DFT results

At the r2SCAN level, a complex of Ga incorporated on the Al sublattice and C incorporated on the O sublattice (Ga_Al–C_O) in α-aluminium oxide (R-3c, no. 167) (charge -1, C1 symmetry, atom: the defect's C, with 1 Ga and 3 Al as neighbours) shows an on-site force constant along the stiffest axis (all other atoms fixed) of 36.9 eV/Å², a second-largest eigenvalue of the single-atom Hessian (all other atoms frozen) of 27.5 eV/Å² and a minimum principal value of the onsite force-constant tensor Φ_ii (all other atoms clamped) of 13.0 eV/Å². At the HSE06 on r2SCAN geometries level, an O atom (bonded to 2 In and 2 Ga at 1.97 to 2.22 Å) in amorphous indium gallium oxide with an atomic In:Ga ratio of 1:5 (defect-free, melt-quenched sample 2) (remark: such values missed their lab check; a learned potential made the glass) shows a ¹⁷O QCC (C_Q) of 1.87 MHz.